DFT results

monoclinic ScCu₂InO₄ [C2/m]
functional: LDA
electron effective mass m*: 0.49 m_e

rhombohedral CdZnSi₂S₆ [R3]
functional: PBE
electron effective mass m*: 0.58 m_e